DFT results

formula & system & theory & remark & BE(Ge 3d5/2) relative to E$_{vac}$ of the surface prior to adsorption (single-line experimental calibration) [eV] & Ge 3d5/2 core-level shift with respect to the substrate line [eV] & initial-state part of BE(Ge 3d5/2) − BE(substrate Ge 3d5/2) [eV] & core-hole screening contribution to the Ge 3d5/2 BE shift relative to the substrate signal [eV] \\
\hline
Ge(100)-(2×1), with one OH and one H on each dimer, and every OH on the same side of the row & surface Ge atom (bonded to 2 Ge, and to 2 O of the adsorbate; 1.6 Å below the adsorbate-free surface's top heavy atom) beside reacted RuO4 (turned into HO4Ru (with H from the slab, on Ge)), coverage 0.78 per nm² & r2SCAN ΔSCF on r2SCAN+rVV10 geometries & its lab check passed, but had no case like this; a 3p hole stands in for the 3d one; other products may be lower & 34.74 & 0.89 & 0.43 & 0.46 \\